Computed values

DD-RSH-CAM predicts that Na2S2O7 (P-1) has a computed band gap of 10.84 eV.

B3LYP predicts that Ca15Sn16RuO48 (R3) has a computed band gap of 2.64 eV.

HSE06 predicts that W3TeSe5 (P-62m) has a computed band gap of 1.37 eV.

HSE06 predicts that CaLaAlO4 (Pnma) has a computed band gap of 5.31 eV.

r2SCAN predicts that IrAg53Au6Zn20 (R3m) has a computed band gap of 0.00 eV.

HSE06 gives Cd2TeO5 (C2/c) a computed band gap of 2.25 eV.

DD-RSH-CAM with spin-orbit coupling gives ZnSi2CN2 (P63mc) a computed band gap of 5.53 eV.

HSE06 gives Li3CuS2 (P42/mcm) a computed band gap of 3.12 eV.

r2SCAN predicts that Ti3Ge (P42/n) has a computed band gap of 0.00 eV.

HSE06 gives ordered K0.5Na0.5H2N3O9 (P1) a computed band gap of 4.83 eV.

r2SCAN predicts that Co5Pt4 (C2/m) has a computed band gap of 0.00 eV.

HSE06 predicts that Ca7Ta8O27 (R3m) has a computed band gap of 2.98 eV.